Computed values

[r2SCAN] ordered Rb0.75K1.25PdSSe [P1]: ΔH_mix relative to Rb2PdSSe (Cm) and K2PdSSe (Cm) = 4.491 meV/atom